* RhCl(CO)2* → Rh(CO)2* + Cl* on Rh(211) precovered with 7.5 CO/nm², 1.07 nm² of surface per periodic cell: harmonic transition-state theory on rev-vdW-DF2 (remark: this method missed its lab check on clean surfaces' barriers; any barrier to entering the layer is left out; may be too fast, as any rise to the separated fragments isn't counted) log10 of the reaction probability per collision from the gas (300 °C, if the layer doesn't block it) 0.0
* the first transition state in the aqueous cleavage of the Si-Si bond of SiF3-SiH2BH3⁻ (a cluster model of boron-doped silicon) by water, 3 further explicit waters, in pure water, associative path; at this point: Si-O forms and 2 H transfers: ωB97M-V/SMD//B3LYP-D4 Si-Si Wiberg bond order (bond to the leaving group) 0.90, intrinsic atomic orbital charge on the central Si 1.61 e, intrinsic atomic orbital charge on the leaving Si 0.22 e, Si-O Wiberg bond order (forming bond) 0.51
* CH3CH2OH* → CH2CH2OH* + H* on Mo(110) precovered with 4.5 N(CH3)2/nm², 1.12 nm² of surface per periodic cell: rev-vdW-DF2 (remark: this method missed its lab check on clean surfaces' barriers; the layer rearranges into a higher form than its reference, and a lower one may exist) activation barrier from the adsorbed reactant 0.98 eV, reverse activation barrier from the separately adsorbed products 1.13 eV, energy of the transition state relative to the gas-phase reactant 0.66 eV
* β-Si3N4(0001) with 6.0 NH2 and 6.0 NH per nm², etch step (*N)2SiF2 + HCl(g) + H2O(g) → (*N)SiClF2 + *NH + H2O(g) (HCl breaking the Si-N back bond, with H2O as the proton's relay; once the site has reacted with 1 HF; the site also has a dative bond to *NH2), 1.50 nm² cell: rev-vdW-DF2//r2SCAN+rVV10 (remark: not checked against measurements) reaction energy (from the separated reactants to the separated products) -0.03 eV
* bare cubic TaN(100), distorted, surface Ta atom (bonded to 5 N, and to F of the adsorbate; 0.7 Å below the adsorbate-free surface's top heavy atom) beside intact adsorbed CHF3, coverage 0.65 per nm²: PBEsol ΔSCF on r2SCAN+rVV10 geometries (remark: its lab check passed, but had no case like this; the thin slab distorts; the surface is metastable, as it has a lower form; the slab is probably too thin, so it may be 0.4 eV off) core-level Ta 4f7/2 binding-energy shift (relative to the substrate's own line) -0.13 eV
* Co substituting for Al at the Σ5 (310)[001] symmetric tilt grain boundary in θ-CuAl2, number of solute atoms per unit GB area = 1.1 nm⁻²: r2SCAN meta-GGA (remark: may include another fault beside the boundary) shortest Co-Al distance 2.30 Å, shortest Co-Cu distance 2.55 Å, Bader charge of the Co solute -2.66 e, expansion normal to the boundary, relative to the clean one -0.10 Å
* polar orthorhombic (Pca21) ZrO2 with Ge on 6.25% of the cation sites and Sn on 6.25% of the cation sites, stress-free, one quasi-random Zr28Ge2Sn2O64 cell, single domain, axis 1 the long one and 3 along the polarization as counted from fluorite: HSE06 hybrid DFT (remark: not checked against measurements; the polar phase is strongly distorted) piezoelectric constant d33,f of a clamped film (along c) -21.33 pm/V
* 3C-GaP, missing Ga atom complexed with a Si atom occupying a Ga lattice site (V_Ga–Si_Ga), q = 0, S = 1, approx. Cs point group: HSE06 hybrid DFT (remark: such values missed their lab check; not corrected for spin contamination) zero-field splitting D (spin-spin part only) -1007 MHz, size of the zero-field splitting E (spin-spin part only) 176 MHz
* wurtzite AlN [#186], W atom occupying an Al lattice site (W_Al), charge +2, spin 1/2, about Cs symmetry, nucleus: Al with 4 N at 1.86 to 1.94 Å, 3.08 Å from the atom with the most spin: DD-PBE0 on HSE06 geometries (remark: the isotropic part lacks core polarization) isotropic ²⁷Al hyperfine coupling a 39.8 MHz, axial ²⁷Al hyperfine coupling b (A∥ = a + 2b) 2.30 MHz
* HCOOH(a) → HCO(a) + OH(a) on Ir(111) precovered with 3.9 × 10¹⁴ CO/cm², 1.03 nm² of surface per periodic cell: optB88-vdW//rev-vdW-DF2 (remark: the same calculation in rev-vdW-DF2 missed its lab check on clean surfaces' barriers; any barrier to entering the layer is left out) energy of the transition state relative to the gas-phase reactant -0.21 eV
* structurally amorphous W72Si18C10, generated by melt quenching: r2SCAN on PBEsol geometries (remark: a learned potential made the glass) density of states at the Fermi level 0.50 states/(eV atom)
* LaF3(0001), reaction La(OH)* + F* + H2O(g) → La(OH)2* + HF(g) at a top La atom (originally bonded to 9 F), 1.33 nm² cell: rev-vdW-DF2//r2SCAN+rVV10 (remark: not checked against measurements) reaction energy of the ligand's uptake 0.58 eV
* Fe-for-Ti substitution complexed with V_O at a tetragonal BaTiO3 180° DW (wall plane (100)), ab plane clamped to a SrTiO3 substrate, net defect charge +1, positions (0.5, 0.5, 0.5) and (0, 0.5, 0.5) in the non-polar parent unit cell, 65 Å² of wall per defect pair, wall kept flat as it moves: PBEsol on r2SCAN+rVV10 geometries (remark: not checked against measurements; uncorrected for its images' field, which can attract the wall) barrier for the wall to step through the defect (easier direction) 0.203 eV, barrier for the wall to step through the defect (harder direction) 0.234 eV, highest overall climb for the wall to pass the defect (easier direction) 0.376 eV, highest overall climb for the wall to pass the defect (harder direction) 0.384 eV
* amorphous Ga-Zn-O with Ga:Zn = 5:1, O atom (bonded to 3 Ga; 3.80 Å from the defect) at an O vacancy (charge 0; the missing O was bonded to 3 Ga; nearest metals Ga at 1.6 Å, Ga at 1.6 Å, Ga at 2.9 Å, Zn at 3.7 Å and Ga at 3.7 Å): HSE06 on r2SCAN geometries (remark: such values missed their lab check; a learned potential made the glass) quadrupole coupling C_Q of ¹⁷O 6.02 MHz
* zinc-blende GaAs [#216], missing As atom complexed with a Ga-on-As antisite defect (V_As–Ga_As), charge 0, spin 1/2, about C1 symmetry, nucleus: As with 4 Ga at 2.45 to 2.47 Å, 4.21 Å from the atom with the most spin: HSE06 hybrid DFT net spin on the atom (in its Voronoi cell) 0.025 electrons, net s spin on the atom (in its PAW sphere) 0.001 electrons, net p spin on the atom (in its PAW sphere) 0.012 electrons, net d spin on the atom (in its PAW sphere) 0.001 electrons
* gaseous Fe(cod), name: (1,5-cyclooctadiene)iron: ωB97M-V without VV10//ωB97X-D3(BJ) (remark: not checked against measurements; spin-contaminated) mean static electronic polarizability 18.5 Å³